- oxygen vacancy in amorphous indium–tungsten–zinc oxide (In:W:Zn atomic ratio 3:1:2), site-averaged (3 sites), O site coordinated by 2 In + 1 Zn: HSE06 hybrid DFT (remark: a learned potential made the glass; probably too shallow; leaves out levels buried in the valence band; some of its traps are shallow in r2SCAN, and may ionise in a larger cell) filled KS defect level referenced to the conduction-band minimum, charge 0 -1.96 eV
- oxygen vacancy in amorphous indium–gallium–tin oxide (In:Ga:Sn atomic ratio 4:1:1), site-averaged (3 sites), O site coordinated by 3 In + 1 Ga: HSE06 hybrid DFT (remark: a learned potential made the glass; probably too shallow; leaves out levels buried in the valence band; some of its traps are shallow in r2SCAN, and may ionise in a larger cell) filled KS defect level referenced to the conduction-band minimum, charge 0 -0.68 eV
- oxygen vacancy in amorphous indium–tin oxide (In:Sn atomic ratio 5:1), site-averaged (4 sites), O site coordinated by 3 In + 1 Sn: HSE06 hybrid DFT (remark: a learned potential made the glass; probably too shallow; leaves out levels buried in the valence band; some of its traps are shallow in r2SCAN, and may ionise in a larger cell) filled KS defect level referenced to the conduction-band minimum, charge 0 -0.80 eV
- interstitial hydrogen in amorphous indium scandium oxide (In:Sc = 5:1), averaged across sites: HSE06 (relaxed in HSE06) (remark: a learned potential made the glass; not checked against measurements; leaves out levels buried in the valence band, so may be too shallow; some of its traps are shallow in r2SCAN, and may ionise in a larger cell) occupied Kohn–Sham defect level relative to the CBM, q = -1, hydroxyl beside two trapped electrons -0.96 eV